Task: estimate the DFT (r2SCAN) result for orthorhombic Be2 S1 Se3 Zn2 in Pmn2<sub>1</sub>.
Answer: density 4.55 g cm⁻³ and cohesive energy (E<sub>coh</sub>) 3.56 eV/atom

Q: What does DFT (r2SCAN) give for cubic Ba3 Hf4 O12 Sr1 in Im-3m (no spin)?
A: The density is 8.10 g cm⁻³ and the cohesive energy (E<sub>coh</sub>) is 7.03 eV/atom.

Q: What does hybrid DFT (HSE06) give for monoclinic Al5 Ga3 O12 in C2/c?
A: The density is 4.65 g cm⁻³ and the E<sub>hull</sub> (compound itself excluded from the hull) is 7 meV per atom.

Q: What does DFT (r2SCAN) give for tetragonal Al2 Ga4 Mn1 Ta1 in P4/mmm?
A: The density is 7.84 g cm⁻³, the E<sub>hull</sub> (compound itself excluded from the hull) is 106 meV per atom, the cohesive energy (E<sub>coh</sub>) is 3.86 eV/atom and the total density of states (TDOS) at E<sub>F</sub> is 0.18 per eV per atom.

Task: estimate the r2SCAN+rVV10 result for monoclinic Se1 Si1 in C2/m.
Answer: density 3.39 g cm⁻³, cohesive energy (E<sub>coh</sub>) 4.04 eV/atom and total density of states (TDOS) at E<sub>F</sub> 0.032 per eV per atom

Task: estimate the DFT (r2SCAN) result for tetragonal Cd7 Pt3 in I4/mmm.
Answer: density 10.26 g cm⁻³, E<sub>hull</sub> (compound itself excluded from the hull) 27 meV per atom, cohesive energy (E<sub>coh</sub>) 2.77 eV/atom and total density of states (TDOS) at E<sub>F</sub> 0.19 per eV per atom

Q: What does DFT (r2SCAN) give for rhombohedral Au1 In1 Pd3 Zn3 in R3m?
A: The density is 11.26 g cm⁻³, the E<sub>hull</sub> (compound itself excluded from the hull) is 42 meV per atom, the cohesive energy (E<sub>coh</sub>) is 3.29 eV/atom and the total density of states (TDOS) at E<sub>F</sub> is 0.31 per eV per atom.

Task: estimate the DFT (r2SCAN) result for Hf2TiSi2 in P4/mbm.
Answer: density 8.92 g cm⁻³, E<sub>hull</sub> (compound itself excluded from the hull) 29 meV per atom, cohesive energy (E<sub>coh</sub>) 6.19 eV/atom and total density of states (TDOS) at E<sub>F</sub> 0.37 per eV per atom

Task: estimate the DFT (r2SCAN) result for trigonal O5 Se1 Y4 in P-3m1.
Answer: density 5.57 g cm⁻³ and cohesive energy (E<sub>coh</sub>) 6.92 eV/atom

Task: estimate the revTPSS result for trigonal B4 Ga2 Hf3 in P-3m1.
Answer: density 10.38 g cm⁻³ and total density of states (TDOS) at E<sub>F</sub> 0.46 per eV per atom

Q: What does DFT (r2SCAN) give for Ca15Ti15Ru2O48 in P1?
A: The density is 4.26 g cm⁻³, the E<sub>hull</sub> (compound itself excluded from the hull) is 38 meV per atom and the cohesive energy (E<sub>coh</sub>) is 6.39 eV/atom.

Q: What does DFT (r2SCAN) give for hexagonal As1 Hf2 Te1 in P6<sub>3</sub>/mmc?
A: The density is 10.56 g cm⁻³, the E<sub>hull</sub> (compound itself excluded from the hull) is 89 meV per atom, the cohesive energy (E<sub>coh</sub>) is 5.39 eV/atom and the total density of states (TDOS) at E<sub>F</sub> is 0.38 per eV per atom.

Q: What does DFT (r2SCAN) give for Mn3Ru6Sn2Sb in P-3m1?
A: The density is 10.46 g cm⁻³, the E<sub>hull</sub> (compound itself excluded from the hull) is -11 meV per atom, the cohesive energy (E<sub>coh</sub>) is 4.95 eV/atom and the total density of states (TDOS) at E<sub>F</sub> is 0.46 per eV per atom.

Task: estimate the DFT (r2SCAN) result for trigonal C2 Hf1 Sc2 in P-3m1.
Answer: density 6.20 g cm⁻³, E<sub>hull</sub> (compound itself excluded from the hull) -16 meV per atom, cohesive energy (E<sub>coh</sub>) 6.73 eV/atom and total density of states (TDOS) at E<sub>F</sub> 0.25 per eV per atom

Q: What does r2SCAN+U give for orthorhombic K3 O5 W1 in Cmc2<sub>1</sub>?
A: The density is 3.47 g cm⁻³ and the E<sub>hull</sub> (compound itself excluded from the hull) is 101 meV per atom.

Q: What does DFT (r2SCAN) give for orthorhombic Al6 Ni5 in Cmcm?
A: The density is 5.50 g cm⁻³, the E<sub>hull</sub> (compound itself excluded from the hull) is 4 meV per atom, the cohesive energy (E<sub>coh</sub>) is 4.73 eV/atom and the total density of states (TDOS) at E<sub>F</sub> is 0.32 per eV per atom.

Task: estimate the DFT (r2SCAN) result for monoclinic Hf6 Mo2 Re6 W3 Zn1 in C2.
Answer: density 15.87 g cm⁻³, E<sub>hull</sub> (compound itself excluded from the hull) 12 meV per atom, cohesive energy (E<sub>coh</sub>) 6.99 eV/atom and total density of states (TDOS) at E<sub>F</sub> 0.54 per eV per atom

Task: estimate the DFT (r2SCAN) result for Na3Sr2TaO6 in Fddd.
Answer: density 5.26 g cm⁻³, E<sub>hull</sub> (compound itself excluded from the hull) 19 meV per atom and cohesive energy (E<sub>coh</sub>) 5.31 eV/atom

Q: What does DFT (r2SCAN) give for tetragonal Al3 Au4 in I4/mmm?
A: The density is 12.49 g cm⁻³, the E<sub>hull</sub> (compound itself excluded from the hull) is 21 meV per atom, the cohesive energy (E<sub>coh</sub>) is 3.85 eV/atom and the total density of states (TDOS) at E<sub>F</sub> is 0.14 per eV per atom.

Task: estimate the r2SCAN+rVV10 result for YBi2ScO8 in P2/c.
Answer: density 7.22 g cm⁻³, E<sub>hull</sub> (compound itself excluded from the hull) 39 meV per atom and cohesive energy (E<sub>coh</sub>) 5.25 eV/atom

Task: estimate the DFT (r2SCAN) result for rock-salt YBi in Fm-3m.
Answer: density 7.83 g cm⁻³, E<sub>hull</sub> (compound itself excluded from the hull) -282 meV per atom, cohesive energy (E<sub>coh</sub>) 4.33 eV/atom and total density of states (TDOS) at E<sub>F</sub> 0.11 per eV per atom

Q: What does DFT (r2SCAN) give for SrSc18Hf5N24 in I4/mmm?
A: The density is 6.32 g cm⁻³, the E<sub>hull</sub> (compound itself excluded from the hull) is 42 meV per atom, the cohesive energy (E<sub>coh</sub>) is 6.71 eV/atom and the total density of states (TDOS) at E<sub>F</sub> is 0.11 per eV per atom.

Q: What does r2SCAN+rVV10 give for orthorhombic B2 In1 Mo1 Nb1 in Pmmn?
A: The density is 7.84 g cm⁻³, the E<sub>hull</sub> (compound itself excluded from the hull) is 20 meV per atom, the cohesive energy (E<sub>coh</sub>) is 6.15 eV/atom and the total density of states (TDOS) at E<sub>F</sub> is 0.35 per eV per atom.

Q: What does DFT (r2SCAN) give for trigonal C2 Ta3 in P-3m1?
A: The density is 14.70 g cm⁻³, the cohesive energy (E<sub>coh</sub>) is 8.43 eV/atom and the total density of states (TDOS) at E<sub>F</sub> is 0.473 per eV per atom.